[LDA on r²SCAN+rVV10 geometries] antipolar Pbca HfO2 (100) slab in vacuum (6 cation layers), indexed on a 10.0 × 5.2 × 5.0 Å cell, with 1 × (O replaced by 2 F) on each face per 26 Å² cell (remark: not checked against measurements; the bare film is only metastable): reaction energy relative to the bare film per O replaced by 2 F, consuming HF and releasing H2O (negative if favorable) = -2.658 eV
[PBEsol on r²SCAN+rVV10 geometries] free-standing (111) slab of cubic (Fm-3m) ZrO2 with 5 cation layers, with 2 H2O taken up on each face per 45 Å² cell (remark: the same calculation in r2SCAN+rVV10 missed its lab check; the film left that phase as it relaxed, and what it became depends on the search; the bare film was held to its symmetry): binding energy per adsorbed H2O relative to the pristine film (negative for favorable binding) = -1.400 eV
[LDA on r²SCAN+rVV10 geometries] antipolar Pbca Hf0.5Zr0.5O2 (100) slab in vacuum (6 cation layers), indexed on a 10.0 × 5.2 × 5.1 Å cell, Hf and Zr in alternate planes, with 1 × (O replaced by 2 F) on each face per 27 Å² cell (remark: not checked against measurements; the bare film is only metastable): reaction energy relative to the bare film per O replaced by 2 F, consuming HF and releasing H2O (negative if favorable) = -2.609 eV
[r²SCAN+rVV10] a free-standing (001) film of 6 cation layers cut from θ (C2/m) Al2O3, indexed on a 11.8 × 2.9 × 5.6 Å cell, 2×1 cell, with 2 H2O taken up on each face per 34 Å² cell (remark: this method missed its lab check): binding energy per adsorbed H2O relative to the pristine film (negative for favorable binding) = -2.645 eV